DFT results

Calculations on antifluorite dimagnesium carbide ((001) in-plane biaxial strain of +3%) with vdW-DF3-opt1 yield a frequency of the lowest Γ-point optical mode (negative values denote imaginary frequencies) of 335.7 1/cm. Calculations on InAuSb2 in No. 65 with DFT-PBEsol yield a computed energy band gap of 0.00 eV. With r2SCAN+D3(BJ), we obtain for body-centered tetragonal zinc oxide a computed min. direct gap of 1.225 eV. Experimentally, ZnO (P63mc) has a band gap of 3.3 eV (298 K). Calculations on ordered ZrIn0.5Al0.5 in No. 119 with hybrid DFT (HSE06) yield an electronic DOS in a window of about ±0.2 eV centered on the Fermi energy of 0.314 states/eV per atom and a mean Fermi speed of 4.053 10⁵ m/s. With DFT-PBEsol, we obtain for Cu2CdSiSeTe3 in No. 8 a G_VRH of 23.54 GPa, an E_VRH of 62.34 GPa, an isotropic Poisson ratio (VRH) of 0.324, a polycrystalline P-wave velocity of 3.930 km/s and a polycrystalline transverse sound velocity of 2.005 km/s. Calculations on Sr2Ag2Al in No. 71 with MS-B86bl yield a computed energy band gap of 0.00 eV. With r2SCAN-L, we obtain for Sc2RhZn in No. 123 an atomic volume of 17.6 Å3/atom. With hybrid DFT (HSE06), we obtain for Ni6SnSb in P-6m2 an electronic DOS in a window of about ±0.2 eV centered on the Fermi energy of 0.378 states/eV per atom.